Calculated properties

At the optB88-vdW//rev-vdW-DF2 level, Al(N(CH3)3) adsorbed on W(110) (remark: the same calculation in rev-vdW-DF2 missed its lab check) shows an E_form using solid Al and CH4, NH3 and H2 gases as references of 0.38 eV.
According to RPBE//rev-vdW-DF2, TiI(ads) on TiSi(210) (Si-term., b < c < a) (remark: the same calculation in rev-vdW-DF2 missed its lab check) has a formation energy w.r.t. Ti(s) + HI(g) + H2(g) of -1.14 eV.
According to optB88-vdW//rev-vdW-DF2, Mo(CH2CHCH2)Cp adsorbed on Mo(321) (remark: the same calculation in rev-vdW-DF2 missed its lab check) has a formation energy w.r.t. Mo(s) + CH4(g) + H2(g) of 5.16 eV.
According to rev-vdW-DF2, CH3NC adsorbed on the Al-terminated (110) surface of γ-TiAl (remark: this method missed its lab check) has a formation energy (gas-phase references: CH4, NH3, H2) of 1.84 eV.
At the RPBE//rev-vdW-DF2 level, adsorbed Al(CH3)2 on the aluminum-terminated (001) surface of θ-phase CuAl2 precovered by 10.9 nitrogen atoms per square nanometer (1.46 nm² cell) (remark: the same calculation in rev-vdW-DF2 missed its lab check on clean surfaces; the surface itself rearranges; may include a further rebuilding of the surface) shows a formation energy w.r.t. Al(s) + CH4(g) + H2(g) of 1.01 eV and a ΔE_ads relative to the clean surface (positive = weaker adsorption) of -0.38 eV.
At the DFT (r2SCAN) level, an interstitial N2 molecule in amorphous In-Ga oxide (In:Ga = 2:1) (mean over sites beside voids, Fermi level at the conduction band minimum, against N2 gas) (remark: a learned potential made the glass; not checked against measurements; without dispersion) shows an energy of formation for charge state 0 of 1.50 eV.
At the hybrid DFT (HSE06) level, the V_O+H complex in a-GaZnO with Ga:Zn = 1:5 (mean over 5 sites with 4 Zn around the site, Fermi level at the conduction band minimum, against ½O2 and ½H2) (remark: a learned potential made the glass; not checked against measurements; some of its traps are shallow in r2SCAN, and may ionise in a larger cell) shows an energy of formation for charge state -1 of 4.15 eV.
At the hybrid DFT (HSE06) level, a substitutional nitrogen impurity (N_O) in amorphous In-Ga-Zn-O of composition In:Ga:Zn = 1:1:4 (at an O site originally bonded to Ga at 1.82 Å, Zn at 1.89 Å, Zn at 1.92 Å, Fermi level at the conduction band minimum, against ½N2 and ½O2) (remark: a learned potential made the glass; not checked against measurements, and a related check on crystals missed; one site in one model) shows an energy of formation for charge state +1 of 6.12 eV and an energy of formation for charge state -1 of 4.52 eV.
According to optB88-vdW//rev-vdW-DF2, CH2CH2I on Pt(111) (remark: the same calculation in rev-vdW-DF2 missed its lab check) has a formation energy (gas-phase references: CH4, HI, H2) of 0.46 eV.
According to DD-PBE0, Cl on O's site in amorphous In-Ga-Zn oxide (In:Ga:Zn = 1:4:1) (at an O site originally bonded to Ga at 1.82 Å, Zn at 1.96 Å, In at 2.08 Å, Fermi level at the conduction band minimum, against ½Cl2 and ½O2) (remark: a learned potential made the glass; not checked against measurements; one site in one model; includes a lasting rearrangement of the glass) has an energy of formation for charge state -1 of 2.68 eV.
At the optB88-vdW//rev-vdW-DF2 level, HfI2(ads) on HfN(100) with Hf/N termination (remark: the same calculation in rev-vdW-DF2 missed its lab check) shows a formation energy w.r.t. Hf(s) + HI(g) + H2(g) of -4.41 eV.
At the rev-vdW-DF2 level, CHNC(CH3)NC(ads) on CoAl(110) with Al/Co termination (remark: this method missed its lab check) shows a formation energy (gas-phase references: CH4, NH3, H2) of 4.71 eV.